Calculations on rhombohedral Ga$_4$Al$_3$As$_7$ [#146] with vdW-DF-C09 (remark: doubtful: the result may owe much to the strain of another method's geometry) yield a hole mass (harmonic mean over directions) of 0.151 m_e. Calculations on monoclinic Cd$_2$Pb$_3$O$_8$ [#12] (fixed Cd$_2$Sn$_3$O$_8$ cell) with PBEsol (remark: doubtful) yield a hole mass (harmonic mean over directions) of 1.750 m_e. With r2SCAN+SOC, we obtain for β-TaNO [#14] a hole mass (harmonic mean over directions) of 1.260 m_e. With PBEsol, we obtain for α-Mg$_2$C$_3$ ((001)-plane biaxial strain: -1%) (remark: doubtful) a hole mass (harmonic mean over directions) of 1.278 m_e. With vdW-DF3-opt1, we obtain for C11H12FIN4O3 [P1] (at 2 GPa) a hole mass (harmonic mean over directions) of 1.914 m_e. Calculations on rhombohedral TlGaF$_6$ [#148] with r²SCAN (remark: doubtful) yield a hole mass (harmonic mean over directions) of 2.789 m_e. With LDA, we obtain for hexagonal YLiO$_2$ [#194] a hole mass (harmonic mean over directions) of 1.298 m_e. With r²SCAN, we obtain for rhombohedral LaYO$_3$ [#148] ((11$\bar{2}$0)-plane biaxial strain: +0.75%) (remark: doubtful) a hole mass (harmonic mean over directions) of 1.522 m_e.